Calculated properties

When trigonal HfLi2MgN8Y2Zr3 (space group P3m1) is calculated with r2SCAN, the density of states at the Fermi level is 0.123 per eV per atom.